Calculated properties

Task: estimate the PBEsol on r2SCAN+rVV10 geometries result for a ferroelectric Pca2_1 Hf₀.₅Zr₀.₅O₂(001) film sandwiched between Ti-terminated TiN(111) electrodes under short-circuit conditions (8 cation planes thick, ordered alloy, rock-salt TiN strained to fit the film, abrupt single-domain model, polarization counted from cubic fluorite, with Ta in place of all the outermost cations and 1/2 O added for each outermost cation at its top interface) (remark: not checked against measurements).
Answer: difference in electron barrier height averaged over both contacts (upward minus downward polarisation) 0.16 eV and energy per unit area for upward polarization relative to downward -0.40 J m-2